Simulation summary

Formula & Symmetry & System & Method & Remark & Result \\
\hline
TiO$_2$ in the rutile structure with Sr on 1 of the Ti sites and 1 O site left vacant in 8 formula units & - & lowest-energy config. found, stress = 0, SG Cm, ideal rutile axes, a ≤ b & r2SCAN+rVV10 & this method missed its lab check; undoped rutile TiO2 comes out much too soft & wavenumber of the soft transverse optical phonon polarised along a 31 1/cm; soft phonon frequency for polarization along b 31 1/cm; frequency of the soft mode polarized along c 214 1/cm; soft-mode fraction of the ionic dielectric tensor component ε$_{ion}$,aa 0.12; soft-mode fraction of the ionic dielectric constant along b 0.12; fractional soft-mode contribution to ε$_{ion}$ along c 0.16 \\
silicon-doped wurtzite GaN (12.5% of the cation sites) with 4.17% compensating cation vacancies & - & zero pressure, one Ga$_{40}$Si$_6$N$_{48}$ SQS & r2SCAN meta-GGA & not checked against measurements & open-circuit LA velocity along c, v$_L$^D 8.24 km s⁻¹ \\
H$_2$* on C$_6$H$_6$-precovered Mo(110), 2.3 C$_6$H$_6$ nm⁻² & - & 1.75 nm² surface supercell & optB88-vdW//rev-vdW-DF2 & the same calculation in rev-vdW-DF2 missed its lab check on clean surfaces & adsorption energy ΔE$_{ads}$ (exothermic negative) -0.38 eV \\
zinc-blende GaP & F-43m & vacancy of Ga next to a vacancy of P, charge +1, spin 1/2, about Cs symmetry, nucleus: P with 3 Ga at 2.31 to 2.34 Å, 3.6 Å from the atom with the most spin, mean of 2 alike & DD-PBE0 on HSE06 geometries & - & Voronoi atomic spin population ρ 0.063 electrons \\
the reactant complex of the gas-phase ligand exchange CuCl + SiH3N(CH3)2 → Cu(N(CH3)2) + SiH3Cl & - & singlet & ωB97X-D3(BJ) & - & ΔS(298 K, 1 bar) relative to separated reactants -159.9 J/(mol K); Hirshfeld charge of the first reactant fragment -0.20 e \\
gas-phase reaction MgCp(vinyl) → MgCp + vinyl & - & - & ωB97M(2)//PBE0-D3(BJ) & not checked against measurements & enthalpy of bond dissociation at 298 K 297.8 kJ/mol \\
CrB-type ZrAl & - & at the r2SCAN equilibrium geometry, lattice constants ordered a < c < b & DFT (PBEsol) & - & specific Sharvin conductance, (111) plane 0.699 ×10¹⁵ S/m² \\
cubic Al & Fm-3m & cleavage through a sheet of Si on Al sites in the (111) plane, Si areal density 3.63 nm⁻², i.e. 1 per 4 in-plane primitive cells, uncharged cell, interlayer spacing 2.30 Å at the cut & r2SCAN+rVV10 on r2SCAN geometries & not checked against measurements & W$_{sep}$(with Si) − W$_{sep}$(pure) per Si atom for rigid cleavage -0.12 eV; maximum traction under rigid separation (estimated at the r2SCAN peak-traction opening) 13.5 GPa; relative change in peak traction compared with the pure crystal, estimated at the r2SCAN peak opening -3.6 % \\
InGaZnO4 & P2/m & Ga on Zn's site next to a vacancy of In, Ga and Zn ordered in rows, charge -1, spin 1/2, on the In site with 6 O at a mean 2.19 Å, about Cs symmetry, nucleus: In with 6 O at 2.11 to 2.29 Å, 3.97 Å from the atom with the most spin, mean of 2 alike & DD-PBE0 on HSE06 geometries & the isotropic part lacks core polarization & indium-115 isotropic HFC constant -2.79 MHz; axial component of the ¹¹⁵In hyperfine tensor, (A∥ − a$_{iso}$)/2 0.25 MHz \\
amorphous In-Ga-Zn-O (In:Ga:Zn = 2:1:1) & - & Ga atom (bonded to 4 O at 1.83 to 1.92 Å), defect-free, melt-quenched sample 3 & LAK on r2SCAN geometries & such values missed their lab check; a learned potential made the glass & ⁷¹Ga quadrupole coupling C_Q (eQV_zz/h) -18.1 MHz \\
tetragonal MoSi$_2$ & I4/mmm & stacking fault on (110), 1/4[1-11] shift, biaxially stretched by 2% parallel to the fault & LDA on r2SCAN geometries & the same calculation in r2SCAN missed its lab check & planar fault energy 186 mJ/m² \\
methylated amorphous SiO2 (a model of SiOCH), with 2.8 Si-CH3 and 1.4 OH per nm² & - & diethyl sulfide adsorbed, 1.45 nm² cell & r2SCAN+rVV10 & not checked against measurements; one patch of a glass that a learned potential made; the slab may have a lower form & adsorption energy for molecular (undissociated) adsorption, negative if favorable -0.73 eV \\
Pt3Bi2S2 & I213 & r2SCAN structure & LAK + Boltzmann transport with a constant mean free path & the same calculation in r2SCAN missed its lab check & apparent Hall density at T = 295 K based on the magnitude of the average R$_H$ 4.63 ×10²² cm⁻³; μ$_H$/λ at 295 K (mean free path λ in nm) 0.373 cm²/(V s) \\
gaseous SOCl2⁻ & - & doublet, anion of: thionyl chloride & ωB97X-D3(BJ) & - & S–O interatomic distance 1.460 Å; center–ligand internuclear distance R(S–Cl) 2.385 Å; θ(Cl–S–Cl) 161 °; bond angle ∠(Cl–S–O) 100 ° \\
gaseous AsPhCl2 & - & name: dichloro(phenyl)arsine & B2GP-PLYP-D3(BJ)//ωB97X-D3(BJ) & not checked against measurements & ionisation energy (vertical) 9.55 eV; adiabatic IP 9.00 eV; EA (vertical) 0.12 eV; adiabatic electron affinity 1.53 eV; vertical detachment energy of the anion 3.41 eV \\
Cl substituting for Si at the metastable form of the coincidence interface of Si-terminated NiSi2(111) with O-terminated α-quartz SiO2(0001) & - & one solute atom per 0.88 nm², matched at 7:4 surface cells, rotated by 19.1°, SiO2 strained by 2.4% and 2.4% & DFT (PBEsol) & not checked against measurements; an idealized interface, with no sites tried inside the SiO2; the partner has distorted; the clean interface may be only metastable; the solute relaxes over 1 Å off that site & ΔE$_{seg}$ for the lowest-energy segregation site, bulk NiSi$_2$ substitutional reference (negative = attractive) -3.00 eV \\
Cu2O & Pn-3m & interstitial H, in its lowest form at each charge & DD-r2SCAN & not checked against measurements & V$_{rel}$ (q = +1, E$_F$ = VBM) 4.6 Å³; relaxation volume of the defect with charge +1, electron chemical potential at the CBM 7.9 Å³; minimum dE_f/dε over defect orientations for biaxial tensile strain in the (001) plane, q = +1, E$_F$ at the VBM -31 meV/%; maximum dE_f/dε over defect orientations for biaxial tensile strain in the (001) plane, q = +1, E$_F$ at the VBM 2 meV/%; lowest slope of formation energy vs. tensile strain among defect orientations, uniaxial stress along [110], charge +1, Fermi level at the valence band maximum -14 meV/%; max ∂E$_{form}$/∂ε for [110] uniaxial stress, tension positive, maximum taken over orientations, charge state q = +1, ε$_F$ = VBM 6 meV/% \\
bare Ir(111) & - & O atom (bonded to 3 Ir of the surface) of reacted N2O (split into N2 (on Ir) and O (on Ir)), coverage 0.98 per nm² & PBEsol ΔSCF on r2SCAN+rVV10 geometries & not checked against measurements; other products may be lower & O 1s binding energy shift relative to O bonded to N in gas-phase N$_2$O (work function of the adsorbate-free surface added) -5.68 eV \\
originally adsorbate-free (111) facet of bixbyite In$_2$O$_3$ after an uptake of 3.4 HBr per nm² & - & reaction HBr(g) → HBr(surface, split or whole), surface unit cell of 1.78 nm² & rev-vdW-DF2//r2SCAN+rVV10 & not checked against measurements & mean energy of reaction for building up this coverage from zero -1.98 eV; mean energy of reaction for raising the coverage from 1.7 per nm² to this value -1.44 eV \\
free pair of neutral titanium and lead atoms & - & state: lowest found, energy reference: free atoms & scalar-relativistic PBE0 & not checked against measurements; lacks spin-orbit coupling, which matters here & pair potential V(r) at r = 1.6 Å 17.21 eV; pair potential V(r) at r = 1.8 Å 7.135 eV; pair potential V(r) at r = 2 Å 2.411 eV; pair potential V(r) at r = 2.2 Å 0.077 eV; pair potential V(r) at r = 2.4 Å -1.217 eV \\
clean W(110) surface & - & inhibitor layer of methanesulfonic acid (bound by MeSO3H → CH3SO3* + ½ H2), 1.48 nm² surface unit cell & optB88-vdW//r2SCAN+rVV10 & r2SCAN+rVV10 missed its lab check on layers' densities and losses & coverage at saturation, defined by site exhaustion or by further molecules gaining over 2.0 eV less than the first 6.1 molecules per nm² \\
monoclinic Ga$_2$O$_3$ & C2/m & cleavage on the (100) plane, monoclinic β-gallia structure, cell with a > c > b and β = 104° & r2SCAN meta-GGA & this method missed its lab check; leaves out plastic flow and lattice trapping & ideally brittle (Griffith) mode I toughness, minimised over crack front orientation 0.53 MPa m^0.5; maximum Griffith mode-I fracture toughness over crack-front directions 0.56 MPa m^0.5 \\
fluorine-terminated silicon (100) in the 2×1 reconstruction (one F at each end of every dimer) & - & one impact of a neutral 15 eV Ar atom, incident along the normal, aimed at a point 0.1 Å from the highest Si atom, on a line that passes 0.59 Å from F 1.5 Å above the top and 0.10 Å from Si at the top, slab at 0 K, depths below the host's highest atom, negative above it & r2SCAN molecular dynamics & one trajectory, not a mean & projectile depth position (t = 1.3 fs) -4.71 Å; projectile depth position (t = 8.9 fs) -4.06 Å; projectile depth position (t = 16.7 fs) -3.41 Å; projectile depth position (t = 23.7 fs) -2.91 Å; projectile depth position (t = 25.8 fs) -2.79 Å; projectile depth position (t = 40.1 fs) -2.25 Å \\
amorphous In-Ga-Zn-O (In:Ga:Zn = 1:1:4) & - & Zn atom (bonded to 4 O; 3.68 Å from the defect) at an O vacancy holding one H (charge +1; as H on metal; the missing O was bonded to 1 In and 2 Zn; nearest metals Zn at 1.8 Å, In at 2.0 Å, Zn at 3.0 Å, Zn at 3.1 Å and Ga at 3.1 Å) & r2SCAN meta-GGA & such values missed their lab check; a learned potential made the glass & C_Q (e²qQ/h) of ⁶⁷Zn 25.4 MHz; quadrupolar asymmetry 0.41 \\